Calculated properties

DFT-HSE06 predicts that the (110) face of MgRh₂Si in Fm3̄m (6.3 Å film) has a density of states within about 0.2 eV of the Fermi level of 0.335 states/eV per atom.
DFT-PBEsol predicts that a thin film exposing the (010) face of PtCoGe (about 9 Å thick (on the ordered crystal's own axes), with Ru for the outermost Co) has a calculated band gap of 0.00 eV.
DFT-PBEsol gives MnCo4Ge6 in I-42m a volume of 14.2 Å³/atom.
r2SCAN+rVV10 predicts that Ca substituting for Na in NaNiSO4F in C2/c (1 in 4) (remark: not the ground state) has a net spin moment of the cell of 7 μB and a largest spin moment on one atom of 1.546 μB.